## orthorhombic W₆Mo in Fmmm
mBEEF results
remark: doubtful: it includes the strain energy of another functional's geometry
E_f: 0.0 eV atom⁻¹

## orthorhombic Hg₂SnSiP₄ in Ama2
PBEsol results
E_f: 0.0 eV atom⁻¹